DFT results

Compound, Symmetry, Functional, Hill-averaged shear modulus GH [GPa], Hill Young's modulus EH [GPa], Poisson's ratio (Hill), Isotropic aggregate VP [km/s], Transverse elastic wave velocity in the polycrystal [km/s], Debye temperature ΘD from the average sound velocity [K]
As₃SbSeTe₅, Cm, PET-OMAD-S (machine-learned potential), 19.18, 49.41, 0.288, 3.150, 1.719, 189.8